First-principles data

Task: estimate the rVV10 result for a 2D sheet of VMoSeTe$_3$ in C2/m (thickness of 4 layers).
Answer: electronic DOS in a window of about ±0.2 eV centered on the Fermi energy 0.685 states/eV per atom

Task: estimate the LDA result for AuNb$_2$(100) in P4/nmm (film thickness 5.0 Å).
Answer: electronic DOS in a window of about ±0.2 eV centered on the Fermi energy 0.755 states/eV per atom